a-Ga2O3, O atom (neighbours Ga at 1.90 Å (which has 3 O), Ga at 1.99 Å (6 O), Ga at 2.01 Å (4 O), Ga at 2.24 Å (5 O); 2.77 Å from the defect) at an O vacancy holding one H (charge 0; as H on metal; the missing O was bonded to 3 Ga; nearest metals Ga at 2.0 Å, Ga at 2.1 Å, Ga at 2.1 Å, Ga at 3.0 Å and Ga at 3.2 Å) by HSE06 on r²SCAN geometries (remark: not checked against measurements; a learned potential made the glass; this form is never the stable one in HSE06) => ¹⁷O isotropic hyperfine coupling constant -59.1 MHz, principal value of A(¹⁷O) with the smallest magnitude -47.0 MHz, intermediate-magnitude principal value of the ¹⁷O hyperfine tensor -47.2 MHz, largest-magnitude principal component of the oxygen-17 hyperfine interaction -83.2 MHz
Si0.5Ge0.5(100) surface with OH bound to the Si atom and H to the Ge atom of each dimer, on alternating sides of the row, Hf atom (bonded to 4 N, and to O of the surface) of intact adsorbed Hf(NMe2)4, 0.82 nm⁻² coverage by r²SCAN ΔSCF on r²SCAN+rVV10 geometries (remark: not checked against measurements; one random arrangement of the alloy; at best metastable, as a reacted form is lower; less sure for a transition metal in a compound) => Hf 4f7/2 ΔBE (initial state) relative to Hf bonded to 4 N in gaseous tetrakis(dimethylamino)hafnium 1.00 eV
SiH(CH3)3* → Si(CH3)3* + H* on Mo(110) precovered with 5.3 Br/nm², in-plane cell area 1.12 nm² by rev-vdW-DF2 (remark: this method missed its lab check on clean surfaces' barriers; the layer rearranges into a higher form than its reference, and a lower one may exist) => activation energy (Ea) relative to the adsorbed reactant state 0.16 eV
short-circuited TiN(111)/wz-Al0.67Sc0.33N(0001)/TiN(111) heterostructure with each electrode terminated by its Ti plane, 8 cation planes thick, ordered alloy with zigzag chains of the rarer cation, rock-salt TiN strained to fit the film, single domain, with Mg in place of all the outermost cations at its top interface, polarized toward the top interface, planes counted from the interface that the polarization points away from by r²SCAN+rVV10 (remark: not checked against measurements; the electrode is strained by up to 5.6%; an interface reacted) => polar cation–anion offset (out of plane, cation plane no. 7) 0.57 Å, polar cation–anion offset (out of plane, cation plane no. 8) -1.37 Å